First-principles data

We ran HSE06 on r2SCAN geometries on a Zn atom (bonded to 4 O; 2.03 Å from the defect) at an O vacancy (charge +2; the missing O was bonded to 5 Zn; nearest metals Zn at 2.0 Å, Zn at 2.1 Å, Zn at 2.1 Å, Zn at 2.5 Å and Zn at 2.5 Å) in a-In-Zn-O (cation ratio In:Zn = 1:2) (remark: such values missed their lab check; a learned potential made the glass; includes a lasting rearrangement of the glass) and found that its nuclear quadrupole coupling constant C_Q of ⁶⁷Zn is -21.2 MHz.

We ran LAK on r2SCAN geometries on a Zn atom (bonded to 4 O; 3.83 Å from the defect) at an O vacancy holding one H (charge +1; as H on metal; the missing O was bonded to 2 In and 2 Zn; nearest metals In at 1.9 Å, Zn at 2.0 Å, Zn at 2.2 Å, In at 3.0 Å and Ga at 3.0 Å) in amorphous oxide with a metal composition of In:Ga:Zn = 1:1:4 (remark: such values missed their lab check; a learned potential made the glass) and found that its nuclear quadrupole coupling constant C_Q of ⁶⁷Zn is 21.9 MHz.

We ran LAK on r2SCAN geometries on a Zn atom (bonded to 4 O; to 3 O without the defect; 1.81 Å from the defect) at an O vacancy (charge 0; the missing O was bonded to 4 Zn; nearest metals Zn at 1.7 Å, Zn at 1.8 Å, Zn at 2.0 Å, Zn at 3.1 Å and Zn at 3.3 Å) in a-Ga-Zn-O (cation ratio Ga:Zn = 1:2) (remark: such values missed their lab check; a learned potential made the glass) and found that its nuclear quadrupole coupling constant C_Q of ⁶⁷Zn is 26.9 MHz.

When a Zn atom (bonded to 3 O; to 4 O without the defect; 2.74 Å from the defect) at an O vacancy holding one H (charge +1; as H on metal; the missing O was bonded to 1 Ga and 3 Zn; nearest metals Ga at 1.8 Å, Zn at 2.0 Å, Zn at 2.5 Å, Zn at 2.7 Å and Ga at 3.2 Å) in a-Ga-Zn-O (cation ratio Ga:Zn = 1:5) is calculated with r²SCAN (remark: such values missed their lab check; a learned potential made the glass), the nuclear quadrupole coupling constant C_Q of ⁶⁷Zn is 43.9 MHz and the quadrupolar asymmetry parameter ηQ is 0.33.

When a Zn atom (bonded to 5 O; 3.68 Å from the defect) at interstitial H (charge -1; as a hydroxyl; nearest metals Ga at 2.5 Å, In at 2.7 Å, In at 2.9 Å, In at 2.9 Å and In at 3.0 Å) in amorphous oxide with a metal composition of In:Ga:Zn = 3:2:1 is calculated with HSE06 on r2SCAN geometries (remark: such values missed their lab check; a learned potential made the glass; it may ionize in a larger cell; metals trap two of the electrons, and in HSE06 such forms are almost never as stable as charge +1; includes a lasting rearrangement of the glass; the sign means little, as η is near 1), the nuclear quadrupole coupling constant C_Q of ⁶⁷Zn is -10.3 MHz.

We ran HSE06 on r2SCAN geometries on a Zn atom (bonded to 4 O; 2.34 Å from the defect) at interstitial H (charge -1; as a hydroxyl; nearest metals Zn at 2.3 Å, Ga at 2.4 Å, Ga at 2.5 Å, Ga at 2.7 Å and Ga at 2.8 Å) in amorphous Ga-Zn oxide (Ga:Zn = 2:1) (remark: such values missed their lab check; a learned potential made the glass; metals trap two of the electrons; includes a lasting rearrangement of the glass) and found that its nuclear quadrupole coupling constant C_Q of ⁶⁷Zn is -17.2 MHz.

We ran r²SCAN on a Zn atom (bonded to 4 O at 1.92 to 1.98 Å) (the lower in coupling of 2 such) in a-In-Zn-O (cation ratio In:Zn = 1:5) (defect-free, quenched sample 3) (remark: such values missed their lab check; a learned potential made the glass) and found that its nuclear quadrupole coupling constant C_Q of ⁶⁷Zn is 11.6 MHz and its quadrupolar asymmetry parameter ηQ is 0.69.

When a Zn atom (bonded to 4 O; 3.41 Å from the defect) at an O vacancy (charge +2; the missing O was bonded to 2 Ga and 1 Zn; nearest metals Ga at 1.6 Å, Ga at 2.0 Å, Zn at 2.0 Å, Zn at 3.0 Å and Zn at 3.4 Å) in a-Ga-Zn-O (cation ratio Ga:Zn = 1:1) is calculated with r²SCAN (remark: such values missed their lab check; a learned potential made the glass; includes a lasting rearrangement of the glass), the nuclear quadrupole coupling constant C_Q of ⁶⁷Zn is -13.0 MHz and the quadrupolar asymmetry parameter ηQ is 0.80.

When a Zn atom (bonded to 4 O at 1.94 to 2.00 Å) in amorphous oxide with a metal composition of In:Ga:Zn = 2:1:3 (defect-free, quenched sample 7) is calculated with r²SCAN (remark: such values missed their lab check; a learned potential made the glass), the nuclear quadrupole coupling constant C_Q of ⁶⁷Zn is -11.9 MHz and the quadrupolar asymmetry parameter ηQ is 0.79.

When a Zn atom (bonded to 4 O at 1.93 to 2.00 Å) in amorphous oxide with a metal composition of In:Ga:Zn = 1:3:6 (defect-free, quenched sample 5) is calculated with HSE06 on r2SCAN geometries (remark: such values missed their lab check; a learned potential made the glass), the nuclear quadrupole coupling constant C_Q of ⁶⁷Zn is 20.4 MHz.

We ran HSE06 on r2SCAN geometries on a Zn atom (neighbours O at 1.92, 1.94, 1.96 and 2.09 Å; nearest metal Zn at 2.97 Å; 2.47 Å from the defect) at interstitial H (charge +1; as a hydroxyl; nearest metals Zn at 2.4 Å, Zn at 2.5 Å, Zn at 2.5 Å, In at 2.8 Å and Zn at 2.9 Å) in a-In-Zn-O (cation ratio In:Zn = 2:1) (remark: such values missed their lab check; a learned potential made the glass) and found that its nuclear quadrupole coupling constant C_Q of ⁶⁷Zn is 22.9 MHz and its quadrupolar asymmetry parameter ηQ is 0.43.

When a Zn atom (bonded to 4 O at 1.92 to 2.01 Å) in amorphous oxide with a metal composition of In:Ga:Zn = 1:3:2 (defect-free, quenched sample 8) is calculated with r²SCAN (remark: such values missed their lab check; a learned potential made the glass), the nuclear quadrupole coupling constant C_Q of ⁶⁷Zn is 8.1 MHz and the quadrupolar asymmetry parameter ηQ is 0.36.

We ran LAK on r2SCAN geometries on a Zn atom (bonded to 5 O; 3.92 Å from the defect) at an O vacancy (charge 0; the missing O was bonded to 1 In and 2 Ga; nearest metals Ga at 1.5 Å, In at 1.9 Å, Ga at 2.4 Å, Ga at 3.3 Å and Ga at 3.7 Å) in amorphous oxide with a metal composition of In:Ga:Zn = 2:3:1 (remark: such values missed their lab check; a learned potential made the glass) and found that its nuclear quadrupole coupling constant C_Q of ⁶⁷Zn is 14.3 MHz.

When a Zn atom (bonded to 4 O; 2.13 Å from the defect) at an O vacancy (charge +2; the missing O was bonded to 2 In and 2 Zn; nearest metals Zn at 2.1 Å, In at 2.2 Å, In at 2.3 Å, Zn at 2.4 Å and Zn at 3.2 Å) in amorphous oxide with a metal composition of In:Ga:Zn = 5:1:6 is calculated with HSE06 on r2SCAN geometries (remark: such values missed their lab check; a learned potential made the glass), the nuclear quadrupole coupling constant C_Q of ⁶⁷Zn is -18.8 MHz.

We ran HSE06 on r2SCAN geometries on a Zn atom (bonded to 5 O; 3.93 Å from the defect) at interstitial H (charge -1; as H on metal; nearest metals In at 1.9 Å, In at 2.1 Å, Ga at 2.8 Å, In at 3.0 Å and Ga at 3.0 Å) in amorphous oxide with a metal composition of In:Ga:Zn = 1:4:1 (remark: such values missed their lab check; a learned potential made the glass; usually not the lowest form at this charge) and found that its nuclear quadrupole coupling constant C_Q of ⁶⁷Zn is -16.6 MHz.

When a Zn atom (bonded to 4 O; 3.67 Å from the defect) at interstitial H (charge -1; as H on metal; nearest metals Ga at 1.7 Å, Zn at 2.2 Å, In at 2.2 Å, Zn at 2.8 Å and In at 3.1 Å) in amorphous In-Ga-Zn oxide (In:Ga:Zn = 1:1:2) is calculated with LAK on r2SCAN geometries (remark: such values missed their lab check; a learned potential made the glass; usually not the lowest form at this charge), the nuclear quadrupole coupling constant C_Q of ⁶⁷Zn is 16.9 MHz.

When a Zn atom (bonded to 3 O and 1 H; to 4 O without the defect; 1.65 Å from the defect) at interstitial H (charge -1; as H on metal; nearest metals Zn at 1.6 Å, Zn at 1.7 Å, In at 3.3 Å, Zn at 3.5 Å and In at 3.6 Å) in amorphous In-Zn oxide (In:Zn = 1:1) is calculated with HSE06 on r2SCAN geometries (remark: such values missed their lab check; a learned potential made the glass; usually not the lowest form at this charge), the nuclear quadrupole coupling constant C_Q of ⁶⁷Zn is -19.1 MHz.

When a Zn atom (bonded to 4 O at 1.89 to 2.01 Å) in amorphous InGaZnO4 (cooled at 3 K/ps) (defect-free, quenched sample 6) is calculated with r²SCAN (remark: such values missed their lab check; a learned potential made the glass; the sign means little, as η is near 1), the nuclear quadrupole coupling constant C_Q of ⁶⁷Zn is 16.9 MHz and the quadrupolar asymmetry parameter ηQ is 0.92.

When a Zn atom (bonded to 4 O at 1.94 to 2.05 Å) in amorphous In-Zn oxide (In:Zn = 1:3) (defect-free, quenched sample 7) is calculated with HSE06 on r2SCAN geometries (remark: such values missed their lab check; a learned potential made the glass; the sign means little, as η is near 1), the nuclear quadrupole coupling constant C_Q of ⁶⁷Zn is -16.4 MHz.